Calculated properties

Compound, Symmetry, System, Functional, Remark, Result
the reaction Ni(iPr-dad)2* → Ni(CH3CH(CH3)NCHCHNC(CH3)CH3)(iPr-dad)* + H* on Ni/Si-terminated NiSi(111) precovered with 2.6 H per nm², -, "1.54 nm² cell, iPr-dad: 1,4-diisopropyl-1,4-diazabutadiene", harmonic transition-state theory on optB88-vdW//rev-vdW-DF2, "the same calculation in rev-vdW-DF2 missed its lab check on clean surfaces' barriers; any barrier to entering the layer is left out; may be too fast, as any rise to the separated fragments isn't counted", "log10 γ (reaction probability per gas-phase collision with the surface, no blocking by the layer, 300 °C) 0.0"
the reaction MoOF4* → MoF4* + O* on Mo(110) precovered with 14.3 Zn per nm², -, 1.12 nm² cell, harmonic transition-state theory on r²SCAN+rVV10//rev-vdW-DF2, "the same calculation in rev-vdW-DF2 missed its lab check on clean surfaces' barriers; DFT didn't follow the whole path; may be too fast, as any rise to the separated fragments isn't counted", log10 kf(200 °C) in s⁻¹ -6.1; log10 kf(300 °C) in s⁻¹ -2.8; log10 kf(400 °C) in s⁻¹ -0.6; common logarithm of the reaction probability per molecule striking the surface from the gas at 300 °C -2.2
gaseous Zn(OtBu), -, name: (tert-butoxo)zinc, binary-encounter-Bethe (BEB) theory on Hartree-Fock orbitals with an ωB97M-V threshold, this method missed its lab check, maximum total electron-impact ionization cross section 14.9 Å²
"silylated SiO2 (α-cristobalite, (101) face) with 2.4 –OSi(CH₃)₃ and 2.4 residual OH per nm²", -, "Br atom (bonded to Ti; one of 4 alike) of intact adsorbed TiBr4, coverage 0.61 per nm²", r²SCAN ΔSCF on r²SCAN+rVV10 geometries, not checked against measurements; one of several forms of this termination, Br 3d5/2 XPS chemical shift referenced to the Br atom bonded to Ti in the free TiBr4 molecule -1.93 eV; initial-state component of the Br 3d5/2 binding energy shift with respect to Br bound to Ti in gaseous TiBr4 -1.03 eV; core-hole screening part of the Br 3d5/2 CLS relative to Br bonded to Ti in an isolated TiBr4 molecule -0.90 eV
crystalline ZnSe (F-43m) containing 6.25 I_Se impurities per hundred Se sites (1.4×10²¹ cm⁻³), -, "periodic array of neutral dopants, at the undoped r2SCAN lattice, site symmetry -43m", r2SCAN, not checked against measurements, mean I nearest-neighbour bond length 2.791 angstrom; distance of I from the ideal lattice position 0.00 angstrom; mean bond distance between the atom to be replaced and its first neighbours in the perfect host crystal 2.454 angstrom
m-HfO2, -, "(Sr_Hf + Li_i) complex, net spin 1 μB at charge +2 and 0 μB at charge +1", HSE06, the host itself traps this carrier about as well, E(2+/+) - E_VBM 0.32 eV; E_CBM - E(2+/+) 5.40 eV
"scission of the Zn-O linkage in Zn(OH)(H2O)2-OZn(OH)(H2O)2, a cluster model for an oxide containing In, Ga, Zn or Sn such as IGZO or ITO, by H2C2O4 in water", -, "3 further explicit waters, etchant at 1 mol/L, a path on which the metal first binds the new group", ωB97M-V/C-PCM//B3LYP-D4, "this method missed its lab check; includes the metal's uptake of water; the metal may hold too few waters; forms with a further bridge, which can be much lower, were left out", "Gibbs free energy of the reactant complex relative to the separated reactants at 25 °C -79.8 kJ mol⁻¹; Gibbs energy of activation Δ‡G for TS1 measured from the isolated reactants (formation of the Zn-O bond, 25 °C) -80.2 kJ mol⁻¹; Gibbs free energy of the first intermediate (bond intact, new non-water ligand on the metal) relative to the separated reactants at 25 °C -97.2 kJ mol⁻¹; free energy of intermediate 2, with the bond unbroken and a new non-aqua ligand on the metal centre, relative to the isolated reactants at 25 °C -118.8 kJ mol⁻¹"
the gas-phase oxidative addition CoCl2 + SiH2Cl2 → Co(SiH2Cl)Cl3, -, -, transition-state theory with Eckart tunneling on PBE0-D3(BJ)//ωB97X-D3(BJ), "the same calculation in ωB97M-V missed its lab check on rates; needs a change of spin, so may be far slower; may be far slower at low pressure; a path in another spin may be far faster", "log10 of the rate constant in cm³ molecule⁻¹ s⁻¹ (100 °C, sextet path, high-pressure limit) -62.7; log10 of the rate constant in cm³ molecule⁻¹ s⁻¹ (200 °C, sextet path, high-pressure limit) -52.2; log10 of the rate constant in cm³ molecule⁻¹ s⁻¹ (300 °C, sextet path, high-pressure limit) -45.3; log10 of the rate constant in cm³ molecule⁻¹ s⁻¹ (400 °C, sextet path, high-pressure limit) -40.5"
an extra Ca atom in amorphous HfO2, -, "charge +2, mean over cells", r²SCAN+rVV10 on r²SCAN geometries, not checked against measurements; a learned potential made the glass; a lower path may be missing, diffusion barrier for 10 Å of travel starting at the global-minimum site 4.00 eV
Hf2Si, I4/mcm, C on Si's site near Si on Hf's site, r2SCAN, -, displacement of the C atom from the nearest ideal Si lattice site 0.52 angstrom
TiAl3, I4/mmm, "anti-site disordering, D022 structure, long-range order parameter 0.89, where 1 is ordered and 0 random, begun with parallel moments", PBEsol, relaxed without spin, d_min(Ti–Ti) 2.72 angstrom; closest Ti···Al contact 2.66 angstrom; d_min(Al–Al) 2.67 angstrom
"HNMe2 adsorbed on fluorinated bixbyite Y2O3(111), with 9.3 F per nm²", -, "coverage 0.52 per nm², intact", r²SCAN+rVV10, one of several forms of this termination, shortest adsorbate–surface N–Y distance 2.54 angstrom; largest Δr(C–N) upon adsorption 0.019 angstrom
AlN, -, "(Ge_Al + Zr_Al) complex, charge +1, spin 1/2, about Cs symmetry, nucleus: Al with 4 N at 1.85 to 1.90 Å, 3.2 Å from the atom with the most spin, mean of 2 alike", HSE06, "this charge is never the stable one; the sign means little, as η is near 1", quadrupole coupling constant CQ(²⁷Al) 2.75 MHz; ηQ 0.99
"ZrO2, tetragonal, S.G. P42/nmc, cation sites 9.38% Ga and 9.38% V", -, "stress-free, one quasi-random Zr26Ga3V3O64 cell", r²SCAN+rVV10, "the tetragonal cell is distorted, and is tetragonal only on average", "average dynamical charge of Ga, Born (transverse) 3.35 e; average dynamical charge of Zr, Born (transverse) 5.43 e; average dynamical charge of V, Born (transverse) 5.44 e; average dynamical charge of O, Born (transverse) -2.62 e"
the aqueous cleavage of the Si-N bond of SiF3-N(SiH3)2 (a cluster model of silicon nitride) by water (helped by acetic acid), -, "3 further explicit waters, etchant at 1 mol/L, associative path", LC-ωPBE-D3(BJ)/SMD//B3LYP-D4, this method missed its lab check; ωB97M-V's Si-N barriers are far below those from measured etch rates, largest free energy barrier at 25 °C measured from the reactants or any preceding minimum 39.0 kJ mol⁻¹; log10(k_Eyring/s⁻¹) per bond at 25 °C with 1 mol/L etchant 6.0
tetragonal (P42/nmc) ZrO2 with Lu on 6.25% of the cation sites and compensating vacancies on 1.56% of the O sites, -, "clamped to the polar phase's (111) plane at -2% biaxial strain, in its own lowest orientation, one quasi-random Zr30Lu2O63 cell", r²SCAN+rVV10, -, "σ∥ (mean in-plane stress, tensile positive) -3.3 GPa"